{"compound": "Ru(0001), with a full layer of H in fcc hollows", "system": "recoil ejection of Ru from the surface, θ = 0° kick along the outward normal to Ru, 8.639 eV, anchored by 9 Ru-Ru and 3 Ru-H bonds, 1.04 Å below the highest atom, 1.01 nm² cell, 0 K, single trajectory", "method": "r2SCAN molecular dynamics", "F_restoring on Ru at t = 13.99 fs [eV/Å]": 2.92, "F_restoring on Ru at t = 27.19 fs [eV/Å]": 2.35, "F_restoring on Ru at t = 42.59 fs [eV/Å]": 2.40, "F_restoring on Ru at t = 57.99 fs [eV/Å]": 2.54, "F_restoring on Ru at t = 77.79 fs [eV/Å]": 2.78, "F_restoring on Ru at t = 104.19 fs [eV/Å]": 1.88}